Formula  Symmetry  System  Theory  Volume [Å³/atom]
tin platinum sulfide (SnPtS₄)  C2/m, monoclinic  -  rev-vdW-DF2  21
Co₂FeMnNi₂Pt₂  P4mm, tetragonal  SL with (m, n) = (1, 1)  PET-OMat-S (machine-learned potential)  12